Simulation summary

Q: What does r2SCAN+rVV10 give for a freestanding (-111)-oriented monoclinic ZrO2 (P21/c) thin film with a thickness of 6 cation layers (2 H2O adsorbed per face, 2 Gd for Zr and 1 O vacancy per 44 Å² cell, dopants in the outermost cation layer) (remark: this method missed its lab check)?
A: The segregation energy from the film's middle (negative if favorable) is -0.905 eV per Gd.